{"compound": "TaV2S6", "space_group": "P-1", "method": "DFT-HSE06", "calculated E_gap [eV]": 0.00}
{"compound": "CuCrZrS4", "space_group": "Cm", "method": "DFT-HSE06", "calculated E_gap [eV]": 1.37}
{"compound": "AgHfTeO6", "space_group": "C2/c", "method": "DFT-HSE06", "calculated E_gap [eV]": 1.94}
{"compound": "Sm4Si2O7Se3", "space_group": "I41/amd", "method": "DFT-r2SCAN", "remark": "4f levels left out", "calculated E_gap [eV]": 2.84}